Simulation summary

1. BeMg3S2Te2 (R3m): SG4 elastic constant C13 33.19 GPa, elastic constant C33 90.80 GPa, elastic constant C44 10.72 GPa, Poisson's ratio (Hill average) 0.354, longitudinal speed of sound in a polycrystal 4.646 km/s, transverse speed of sound in a polycrystal 2.210 km/s